First-principles data

LDA predicts that rubidium osmium bromide (Rb2OsBr6) (Fm-3m, No. 225) has a formation energy of -1.21 eV/atom.
PET-OMat-S+D3(BJ) (machine-learned potential) predicts that lanthanum lutetium oxide (P21/m, No. 11) ((100) in-plane biaxial strain of +2.4%, no out-of-plane cell relaxation) has an energy relative to the unstrained cell of 15.79 meV/atom and a mean in-plane stress, positive in tension of 6.871 GPa.
PBE predicts that NbO2 (C2/m) (-4.5% uniaxial strain along [001], other dimensions held) has a mean distance to the nearest neighbour of 1.927 Å, a shortest distance from O to its first shell of neighbours of 1.781 Å and a longest distance from O to its first shell of neighbours of 2.141 Å.
PBE+D3(BJ) predicts that gold indium chloride (AuInCl4) (C2/m, No. 12) (under 1 GPa) (remark: doubtful) has a hole mass (harmonic mean over directions) of 2.991 m_e.
GFN1-xTB (tight binding) gives ordered Ge0.375Si0.625 (Amm2, No. 38) ((001) in-plane biaxial strain of +4.5%, no out-of-plane cell relaxation) a theoretical smallest direct gap of 0.286 eV.
PET-OMAD-S (machine-learned potential) predicts that cubic LaAlO3 (Pm-3m) (+3% uniaxial strain along [110]) has an energy relative to the unstrained cell of 9.832 meV/atom and a uniaxial stress, positive in tension of 8.758 GPa.
r2SCAN gives BaGeO3 (P212121) a volume of 17.1 Å³/atom.
MACE-MPA-0 (machine-learned potential) gives Sr2NbRuO6 (I4/m) (remark: without LO-TO splitting) a highest zone-center phonon of 683 cm-1.